Computed values

1. clean TiN(100), surface N atom (bonded to 5 Ti, and to Ta of the adsorbate; 0.1 Å above the adsorbate-free surface's top heavy atom) beside the adsorbed product of the step Ta(NtBu)(NEt2)3 → Ta(NtBu)(NEt2)2* + NEt2*, coverage 0.86 per nm²: r2SCAN+rVV10 (remark: the product may have lower forms) shortest N–Ti bond length 2.10 angstrom, longest N-Ti bond distance 2.22 angstrom, d(N–Ta_ads) 2.01 angstrom
2. monoclinic hafnium(IV) oxide in P2<sub>1</sub>/c, no. 14, Ta<sub>Hf</sub>–N<sub>i</sub> complex, charge -3, spin 1/2, about C1 symmetry, nucleus: Hf with 7 O at 2.04 to 2.65 Å and 1 N at 2.14 Å, 3.02 Å from the atom with the most spin: DD-PBE0 on HSE06 geometries Voronoi atomic spin population ρ 0.039 electrons
3. α-quartz GeO2 in P3121, F on O's site next to Y on Ge's site, charge +1, spin 1/2, about C1 symmetry, nucleus: Ge with 4 O at 1.73 to 1.80 Å, 1.8 Å from the atom with the most spin: r2SCAN on HSE06 geometries (remark: the isotropic part lacks core polarization) a<sub>iso</sub>(⁷³Ge) 21.7 MHz, anisotropic ⁷³Ge hyperfine coupling constant b (A∥ = a + 2b) 0.46 MHz
4. slab of hexagonal wurtzite Al<sub>0.67</sub>Sc<sub>0.33</sub>N(0001) in contact on both sides with the (0001) surface of short-circuited ruthenium electrodes, 10 cation planes thick, ordered alloy with zigzag chains of the rarer cation, hcp Ru strained to fit the film, abrupt single-domain model: RPBE on r2SCAN+rVV10 geometries (remark: not checked against measurements) electric field in the film perpendicular to the interfaces (positive in the polarisation direction) 1.4 MV/cm
5. 4H-carborundum, C<sub>Si</sub>–F<sub>C</sub> complex, on the hexagonal site of Si and the quasi-cubic site of C, net spin 0 μB at charge +3 and 1 μB at charge +2, in a metastable form at charge +3: HISS (remark: such values missed their lab check) E<sub>em</sub>^vert (e⁻ capture, initial q = +3) 2.21 eV, vertical optical transition energy for electron ionization at q = +2 3.04 eV, vertical emission energy for radiative hole capture at charge state +2 0.64 eV, Franck-Condon photoionization energy for hole release from charge +3 1.47 eV
6. ordered In<sub>0.5</sub>Al<sub>0.5</sub>P in P-4m2, no. 115, Na<sub>Al</sub>, with the pure elements as reservoirs: r2SCAN with HSE06 band edges (remark: not checked against measurements) ΔH<sub>f</sub> (E<sub>F</sub> = E<sub>VBM</sub> + E<sub>g</sub>/2) 2.42 eV, energetically most favorable charge state, Fermi level halfway between VBM and CBM -2 e
7. ordered Hf<sub>0.5</sub>Zr<sub>0.5</sub>O<sub>2</sub> in Pc, no. 7, Co<sub>Hf</sub>, polar orthorhombic phase, Hf and Zr in alternate (001) planes, charge +1, spin 1, about C1 symmetry, nucleus: Zr with 7 O at 2.08 to 2.29 Å, 3.63 Å from the atom with the most spin: PBEsol on HSE06 geometries (remark: hardly checked against measurements for such a metal; a lower, rearranged state exists; the ground state is unsure; another electronic state than HSE06's; the isotropic part lacks core polarization) ⁹¹Zr anisotropic hyperfine coupling constant b (A∥ = a + 2b) -1.01 MHz
8. α-cristobalite SiO2(101) with 4.9 single silanols per nm², O atom (in CH5O3Si; bonded to H and O; accepting an H bond from O, donating an H bond to O) of the adsorbed product of the step O-SiH2Me* + O3 → O-SiHMe(OOOH)* (earlier: SiH3Me binds at O-H and loses H as H2), coverage 0.61 per nm²: HSE06 ΔSCF on r2SCAN+rVV10 geometries (remark: its lab check passed, but had no case like this; the product may have lower forms; less sure, as electrons probably drifted into a level that the hole pulls down) E<sub>B</sub>(O 1s) (adsorbate-free surface E<sub>vac</sub> = 0, calibrated to one experimental line) 539.55 eV, XPS chemical shift of O 1s from the substrate component 1.60 eV